Within DFT-r2SCAN, the (101) facet of AgHfTa in P4/nmm, #129 (12.8 Å film) is found to have a mean nearest-neighbour distance of 2.821 Å, a separation of the film's two opposite outermost atomic planes of 11.89 Å and a smallest interatomic separation of 2.673 Å.
A neutral selenium vacancy defect (Vac_Se) in Cd3Se4Zn in P-43m, #215 (32-atom cell, from the pure elements) was studied in DFT-PBEsol, where its E_form equals 2.51 eV.
Within MS1, a cadmium substitutional on antimony (Cd_Sb) in Rh4SbZn3 in I4/mmm, #139 (1 in 4) is found to have a near-Fermi-level density of states (DOS, window half-width ≈ 0.4 eV) of 0.296 states/eV per atom.
CaO3Pd in Cmcm, #63 was studied in SG4, where its V/N equals 11.1 Å³/atom.
A neutral antimony self-interstitial (Sb_i) in As2Ga6P3Sb in Pmm2, #25 (24-atom cell) was studied in DFT-r2SCAN, where its largest atomic shift in the host crystal equals 1.964 Å.
Within OFR2, AgAl5Ga2 in C2/m, #12 is found to have a near-Fermi-level density of states (DOS, window half-width ≈ 0.4 eV) of 0.344 states/eV per atom.
A neutral O vacancy (site 1 of 3) in Sr2Sb2O7 in Imma (44-atom cell, from the pure elements) was studied in DFT-r2SCAN, where its E_form equals 4.32 eV.
A cobalt substitutional on ruthenium (Co_Ru) in Al3Ru2 in I4/mmm, #139 (1 in 10) was studied in DFT-PBEsol, where its substitution energy E_sub equals 0.40 eV.
Within HSEsol, the (100) surface of LaCo2AsN in Cmcm (7.5 Å film) is found to have a highest spin magnetic moment among all atomic sites of 1.882 Bohr magnetons.
A selenium substitutional on oxygen (Se_O) (next to 2 Sb and 1 Sc) in O4SbSc in C2/c, #15 (1 in 16) was studied in r2SCAN+rVV10, where its substitution energy E_sub equals 5.06 eV.
AsCrTe in Pca21, #29 was studied in DFT-r2SCAN, where its highest spin magnetic moment among all atomic sites equals 3.124 Bohr magnetons.
A (101) film of VMo4Si3 (about 11 Å thick (on the ordered crystal's own axes), with Nb for the outermost Mo) was studied in HISS, where its electron work function equals 3.91 eV.
The (100) facet of CuOPU in P4/nmm, #129 (5.6 Å film) was studied in DFT-PBEsol, where its γ_surf equals 1.70 J m⁻².
Within DFT-PBEsol, AgIr3Sn4Sr2 in P-4m2, #115 is found to have a near-Fermi-level density of states (DOS, window half-width ≈ 0.4 eV) of 0.605 states/eV per atom.
The (11-20) facet of AuBiSr in P-6m2, #187 (14.3 Å film) was studied in DFT-r2SCAN, where its electron work function equals 3.42 eV.
A germanium substitutional on tellurium (Ge_Te) in stannite-type Cu2HgSnTe4 (1 in 16) was studied in PBEsol+U, where its calculated energy separation between the highest filled and lowest empty states equals 0.000 eV.
Al4InPSb4 in I-4, #82 was studied in DFT-PBEsol, where its C13 equals 43.13 GPa, its C33 equals 84.23 GPa, its C44 equals 38.02 GPa, its Poisson's ratio νH in the Hill approximation equals 0.278, its empirically predicted hardness HV equals 4.462 GPa and its polycrystalline longitudinal sound velocity equals 4.685 km s⁻¹.
The (11-20) surface of WMoCr in P3m1 (6.5 Å film) was studied in DFT-HSE06, where its calculated band-gap energy equals 0.00 eV.
Within PET-OMat-S (machine-learned potential), the (101) facet of CoMn8 in I4/mmm, #139 (6.2 Å film) is found to have a γ_surf of 2.66 J m⁻².
Within BEEF-vdW, the (101) surface of Ag5Se4 in I4/m (11.8 Å film) is found to have a near-Fermi-level density of states (DOS, window half-width ≈ 0.2 eV) of 0.384 states/eV per atom.
The (100) facet of CMn2Sc2Si2 in I4/mmm, #139 (9.4 Å film) was studied in DFT (LDA), where its near-Fermi-level density of states (DOS, window half-width ≈ 0.2 eV) equals 0.812 states/eV per atom, its DOS spin polarization near EF equals -6.43 % and its highest spin magnetic moment among all atomic sites equals 2.805 Bohr magnetons.
Within DFT-PBEsol, CuIn4Pt2 in R-3m, #166 is found to have a V/N of 20.4 Å³/atom.
The (11-20) facet of InPSZn in R3m, #160 (4.0 Å film) was studied in DFT-r2SCAN, where its γ_surf equals 0.47 J m⁻².
Within DFT-HSE06, HgZn5Se2Te4 in P3 is found to have a calculated largest gap near EF of 1.404 eV and a calculated energy separation between the highest filled and lowest empty states of 1.404 eV.
Within SOGGA11, a nitrogen substitutional on selenium (N_Se) (site 1 of 2) in AsSe3Y4 in I4/mmm, #139 (1 in 12) (remark: doubtful: it includes the strain energy of another functional's geometry) is found to have a substitution energy E_sub of 2.11 eV.
The (110) facet of Nb2TaW3 in P4/mmm, #123 (4.5 Å film) was studied in optPBE-vdW, where its electron work function equals 4.64 eV.
Cu3In2Pd4 in C2/m, #12 was studied in DFT-HSE06, where its bulk modulus equals 136 GPa.
As2La4O4P2Pd3Pt in Fmm2, #42 was studied in DFT-PBEsol, where its heat of formation equals -1.98 eV per atom.
A neutral copper vacancy defect (Vac_Cu) (next to 8 Al and 2 Ru) in Al8Cu2IrRu in C222, #21 (36-atom cell) was studied in DFT-r2SCAN, where its mean outward NN displacement Δr around the defect equals -0.053 Å and its largest atomic shift in the host crystal equals 0.078 Å.
Within HISS+SOC, a thin (100)-oriented layer of InNi2Sn2 (about 9 Å thick ({100} on the underlying tetragonal axes)) is found to have an electron work function of 4.55 eV.
Within r2SCAN+SOC, a neutral zinc-on-gold antisite (Zn_Au) (5-fold site) in Au4Ca3Zn7 in P-1, #2 (28-atom cell, from the pure elements) (remark: doubtful: it includes the strain energy of another functional's geometry) is found to have an E_form of 1.03 eV.
Within DFT-HSE06, Sr3AlO4H in I4/mcm is found to have a calculated largest gap near EF of 6.044 eV and a calculated energy separation between the highest filled and lowest empty states of 6.044 eV.